Formula & Symmetry & System & Functional & Remark & Result \\
\hline
Na2TaNbO6 & R-3 & - & r2SCAN meta-GGA & - & volume 12 Å³ per atom \\
ZrTi$_4$N$_5$ & #71 & at 3 GPa & DFT (PBEsol) & - & DOS within ~0.2 eV of E$_F$ 0.387 states/eV per atom \\
PbSiGe$_2$ & #115 & - & r²SCAN+SOC & doubtful: it includes the strain energy of another functional's geometry & E$_f$ 0.2 eV atom⁻¹ \\
Na$_3$PaF$_8$ & #139 & uniaxially strained by +2.4% along [001] & r2SCAN meta-GGA & - & static ε$_r$ 6 \\